First-principles data

DFT (PBEsol) predicts that the band of the C-C stretch of CH bonded to two C and Ru (the higher in wavenumber of 2 such; 2 modes per cell) at the reacting site after the step Si-H* + RuCp2 → Si-Ru(C5H5)* + CpH on H-terminated Si(100)-(2×1) (one H per dimer atom) (computational cell 1.2 nm² in area) (remark: not checked against measurements; the product may have lower forms; rough, from few k-points) has an infrared intensity (per cell, summed over both in-plane directions) of 63 km/mol. r2SCAN+rVV10 gives the band of the O-H stretch of hydrogen-bonded OH bonded to Si (the higher in wavenumber of 2 such; one mode per cell) at the reacting site after the step O-H* + Hf(OMe)4 → O-Hf(OMe)3* + MeOH on α-cristobalite SiO2(101) surface with 4.9 single silanol groups per nm² (computational cell 1.6 nm² in area) (remark: not checked against measurements; the product may have lower forms) an infrared intensity (per cell, field normal to the surface) of 320 km/mol.